Simulation summary

gaseous Cr(OH)2⁺, quartet, cation of: dihydroxochromium
functional: ωB97X-D3(BJ)
q_Hirshfeld(Cr): 1.06 e
partial charge per OH ligand by Hirshfeld partitioning: -0.03 e
Hirshfeld spin population ρ_spin(Cr): 3.06
integrated spin density per hydroxyl ligand (Hirshfeld partitioning): -0.03

gaseous CrCl4, name: chromium tetrachloride
functional: ωB97X-D3(BJ)
q_Hirshfeld(Cr): 0.52 e
net charge on each Cl atom from Hirshfeld population analysis: -0.13 e
Hirshfeld spin population ρ_spin(Cr): 1.88
Hirshfeld spin population on each Cl atom: 0.03

gaseous CrO2F⁻, triplet, anion of: fluorodioxochromium
functional: ωB97X-D3(BJ)
q_Hirshfeld(Cr): 0.51 e
net charge on each O atom from Hirshfeld population analysis: -0.55 e
q_Hirshfeld(F): -0.42 e
Hirshfeld spin population ρ_spin(Cr): 2.04
Hirshfeld spin population on each O atom: -0.05
Hirshfeld spin population ρ_spin(F): 0.06

gaseous CrO3⁻, doublet, anion of: chromium trioxide
functional: ωB97X-D3(BJ)
q_Hirshfeld(Cr): 0.55 e
net charge on each O atom from Hirshfeld population analysis: -0.52 e
Hirshfeld spin population ρ_spin(Cr): 1.12
Hirshfeld spin population on each O atom: -0.04

gaseous CrI3⁺, quintet, rearranged, cation of: chromium triiodide
functional: ωB97X-D3(BJ)
q_Hirshfeld(Cr): 0.47 e
min. signed Hirshfeld charge on one I atom: -0.10 e
highest net charge on an individual iodine atom from Hirshfeld population analysis: 0.34 e
Hirshfeld spin population ρ_spin(Cr): 3.91
min. Hirshfeld spin on one I atom: 0.01
maximum Hirshfeld spin population on a single I atom: 0.05

gaseous CrOBr3⁻, triplet, anion of: tribromooxochromium
functional: ωB97X-D3(BJ)
q_Hirshfeld(Cr): 0.42 e
q_Hirshfeld(O): -0.35 e
net charge on each Br atom from Hirshfeld population analysis: -0.36 e
Hirshfeld spin population ρ_spin(Cr): 1.97
Hirshfeld spin population ρ_spin(O): -0.13
Hirshfeld spin population on each Br atom: 0.06